Calculated properties

Compound  System  Functional  Remark  Result
wurtzite GaN alloyed with Zn and W at 12.5% and 4.17% of the cation sites, respectively  zero stress, one Ga₄₀Zn₆W₂N₄₈ special quasirandom structure (SQS)  HSE  not checked against measurements  cell length a 3.212 angstrom; lattice constant c 5.202 angstrom
tetragonal (P42/nmc) ZrO2 with Ce on 9.38% of the cation sites  stress-free, one quasi-random Zr29Ce3O64 cell  r²SCAN  -  shortest lattice parameter of the pseudocubic cell 5.125 angstrom; pseudocubic lattice parameter b_pc, with a_pc ≤ b_pc ≤ c_pc 5.129 angstrom; pseudocubic long-axis length 5.248 angstrom
adsorbate-free α-MoO₃(010)  ligand transfer O* + MoF6 → O-MoF5* + F*, which hands F to a top Mo atom (originally bonded to 6 O), in-plane supercell area: 1.29 nm2  HSE06-D3(BJ)//r²SCAN+rVV10  not checked against measurements; a higher saddle may lie on the way; a lower path may exist; the slab may be too thin  activation barrier relative to the adsorbed state 1.17 eV; TS energy relative to separated reactants 0.80 eV; energy barrier for the back reaction 0.34 eV; overall activation energy, taken as the largest climb from any state to a later one 1.17 eV
reaction TaOCl₂(g) + e⁻ → TaOCl(g) + Cl⁻(g)  -  CCSD(T)//ωB97X-D3(BJ)  not checked against measurements; a ground state's spin is unsure; lacks the spin-orbit correction  thermodynamic threshold energy at 0 K 1.77 eV